Calculated properties

formula  space group  system  theory  remark  result
beta-Si3N4  -  Bi atom occupying a Si lattice site (Bi_Si), total spin moment of 1 μB in the 0 charge state and 0 μB in the -1 charge state, with a metastable structure in the 0 charge state  HISS  it has rearranged away from the named sites; one charge is never the lowest (negative U); such values missed their lab check  relaxation energy in charge state 0, from the equilibrium geometry of charge state -1 0.99 eV; Huang–Rhys factor for lattice relaxation after the charge-state change -1 → 0, evaluated in charge state 0 13; effective phonon energy ħΩ in charge state 0, along the 0/-1 configuration coordinate 69 meV; relaxation energy in charge state -1, from the equilibrium geometry of charge state 0 1.04 eV; Huang–Rhys factor for lattice relaxation after the charge-state change 0 → -1, evaluated in charge state -1 12; effective phonon energy ħΩ in charge state -1, along the 0/-1 configuration coordinate 77 meV
clean Cu(111) surface  -  Hf(NO3)4 adsorbed on a full inhibitor layer of aniline (bound by aniline → C6H6N* + ½ H2; 5.4 per nm²), 1.48 nm² surface unit cell  r²SCAN+rVV10  not checked against measurements  adsorption energy of the intact molecule, negative when bound -0.49 eV
anatase TiO2(101) covered with 10.3 F per nm²  -  reaction Ti(CH3)* + F* + CH4(g) → Ti(CH3)2* + HF(g) at a top Ti atom (originally bonded to 4 O and 2 F), surface unit cell of 1.16 nm²  HSE06-D3(BJ)//r²SCAN+rVV10  not checked against measurements; a state may be metastable  ligand uptake energy (negative = exothermic) 2.39 eV
monoclinic InGaZnO4  P2/m, monoclinic  O self-interstitial neighboring an Al atom occupying a Ga lattice site (O_i–Al_Ga), no cation disorder, lowest-energy defect geometry at each charge  r2SCAN meta-GGA  not checked against measurements  relaxation volume at charge +1, Fermi level at the top of the valence band 9.8 Å3; ΔV_rel (q = +1, EF = EC) 13.0 Å3